hybrid DFT (HSE06) predicts that the (311) surface of Pd3In (Pm-3m) (3.6 Å film) (remark: doubtful: it includes the strain energy of another functional's geometry) has a surface energy of 1.43 J m-2.